Calculated properties

At the a search for hops corrected in HSE06 (with a learned potential, which alone relaxed some or all structures) level, ordered Sr1.5Ca0.5SiO4 (C2/c, No. 15) shows a copper interstitial migration energy along the most favorable pathway (HSE06) of 0.297 eV.